First-principles data

amorphous SrTiO3, reaction Sr-O + H2O → Sr-OH + H-O of one molecule with one Sr-O bond, at one 2.76 Å bond picked for a low transition state, with the attacked Sr bonded to 7 O, and the leaving O to 2 Ti and 2 Sr at angles of 93°, 95° and 135° to the bond, before the molecule comes / r²SCAN+rVV10 (remark: a learned potential made the glass) / net charge on the attacked Sr by Bader partitioning: 1.65 e / QTAIM charge of the leaving O atom: -1.33 e